First-principles data

compound & system & method & remark & infrared intensity (per cell, field normal to the surface) [km/mol] \\
\hline
clean Ru(0001) surface & band of the antisymmetric Ru-C stretch of CH bonded to two C and Ru (mixed with the skeletal bend at CH bonded to two C and Ru; 2 modes per cell) at the reacting site after the step RuCp2 → C10H9Ru* + H* (RuCp2 dissociates at a C-H bond of a ring), 1.0 nm² cell & r2SCAN+rVV10 & not checked against measurements; the product may have lower forms & 8.8 \\